DFT results

Crystal & Space group & Functional & Result \\
\hline
Ba2(O2)(OH)2 & C2/m & r2SCAN & density 4.58 g/cm3; E_hull (compound itself excluded from the hull) 79 meV/atom; cohesive energy 4.43 eV atom⁻¹ \\
ThTeSe & Pnma & r2SCAN & density 8.55 g/cm3; E_hull (compound itself excluded from the hull) -77 meV/atom; cohesive energy 5.38 eV atom⁻¹ \\
In8Te12S3 & C2/c & r²SCAN+rVV10 & density 5.69 g/cm3; E_hull (compound itself excluded from the hull) -12 meV/atom; cohesive energy 3.09 eV atom⁻¹ \\
Li3LuCl6 & C2 & r2SCAN & density 3.12 g/cm3; E_hull (compound itself excluded from the hull) 4 meV/atom; cohesive energy 3.95 eV atom⁻¹ \\
CsInW2O8 & P-3m1 & r2SCAN & density 5.04 g/cm3; E_hull (compound itself excluded from the hull) 25 meV/atom; cohesive energy 5.74 eV atom⁻¹ \\
LaAl4C3N & Cm & r2SCAN & density 4.39 g/cm3; E_hull (compound itself excluded from the hull) 4 meV/atom; cohesive energy 5.71 eV atom⁻¹ \\
Sr7Cu16HgO24 & Pmm2 & r²SCAN+U & density 5.84 g/cm3; E_hull (compound itself excluded from the hull) 38 meV/atom \\
MgAs2O6 & P-31m & r²SCAN+rVV10 & density 5.06 g/cm3; E_hull (compound itself excluded from the hull) -70 meV/atom; cohesive energy 4.62 eV atom⁻¹ \\